DFT results

According to HSE06, the (100) surface of BaCoSi2 (space group Pmmn) (5.8 Å film) has an electronic density of states near the Fermi level (within about 0.2 eV) of 0.479 states/eV per atom.

At the HSE06 level, NbRuO4 (space group P-421m, tetragonal) shows an E_f of -1.96 eV per atom.

According to PBEsol, a (11-20) film of Hf3TiP4 (about 7 Å thick) has an a-axis lattice constant of 6.216 Å, a unit-cell edge length b of 12.12 Å, an average nearest-neighbor distance of 2.450 Å and a geometric thickness (center to center of the outermost atoms) of 5.944 Å.

At the HSE06+D3(BJ) level, ordered Zr0.25Ti0.75Te2 (space group R-3m, rhombohedral) shows an electronic density of states near the Fermi level (within about 0.4 eV) of 0.266 states/eV per atom.

According to HSE06, the point defect Ge_{As} in SnZnPAs (space group I212121, orthorhombic) (site fraction 1/8) (remark: doubtful: the run may have ended in a false, metastable or unconverged electronic or spin state) has a theoretical largest spacing between adjacent energy levels near the Fermi level of 0.710 eV.

At the PBEsol level, Cu4Ni2Y (space group I4/mmm, tetragonal) shows a cell volume per atom of 13.1 Å³ per atom.

At the LDA level, the neutral point defect V_{Al} in Al3RuTi2 (space group P63/mmc, hexagonal) (36-atom supercell) shows an electronic density of states near the Fermi level (within about 0.4 eV) of 1.002 states/eV per atom.

According to PBEsol, a (010) film of Cu2NiTi (ca. 8 Å thick, in the ordered crystal's own setting) has a WF of 4.20 eV.

According to PBEsol, SnInSc4C2 (space group P-6m2, hexagonal) has an electronic density of states near the Fermi level (within about 0.2 eV) of 0.481 states/eV per atom, a G_VRH of 61.94 GPa, a Hill-averaged Young's modulus of 152.6 GPa, a c11 of 194.0 GPa, a c12 of 61.47 GPa and a c13 of 39.93 GPa.

According to r²SCAN, the point defect Cl_{O} in YLaO3 (space group P-6m2, hexagonal) (site fraction 1/18) has a ΔE_sub of 3.08 eV.

At the HISS+SOC level, a CuAuRb2Te2(100) slab (space group C2/m, monoclinic) (film thickness 8.0 Å) shows a theoretical direct gap E_g,dir of 2.292 eV.

According to SevenNet-l3i5 (machine-learned potential), a Pt4Fe(110) slab (space group I4/m, tetragonal) (film thickness 4.3 Å) has an E_surf of 1.75 J/m2.

According to PET-OMAD-S (machine-learned potential), the neutral point defect V_{Ga} in GaHf3N (space group Cmcm, orthorhombic) (30-atom cell, μ_i = μ_i(pure element)) has a defect formation enthalpy ΔH_f of 2.61 eV.

According to HSE12, the neutral point defect Ti_{Al} (site 1 of 3) in Al5TaTi4 (space group P2/m, monoclinic) (30-atom supercell) has an electronic density of states near the Fermi level (within about 0.4 eV) of 0.509 states/eV per atom.

According to optB88-vdW, the neutral point defect V_{S} (next to 3 Sn) in PtSn2S2Se4 (space group P3m1, trigonal) (36-atom supercell) has a theoretical largest spacing between adjacent energy levels near the Fermi level of 0.335 eV and a theoretical energy gap between occupied and unoccupied states of 0.335 eV.

According to HSE06, PdRhFe2 (space group P4/mmm, tetragonal) has an electronic density of states near the Fermi level (within about 0.4 eV) of 0.398 states/eV per atom and a largest local magnetic moment (spin contribution) of 3.624 μ_B.